Compound	System	Functional	Remark	Highest harmonic wavenumber of H [cm^-1]	Bader atomic charge of H [e]
an O vacancy holding one H in amorphous InGaZnO4 of low density (5.53 g/cm³)	charge -1, with H bonded to Zn at 1.72 Å, In at 1.96 Å, and 2.44 Å from the nearest O	r2SCAN	a learned potential made the glass; this method's wavenumbers just missed their lab check	1286	-0.47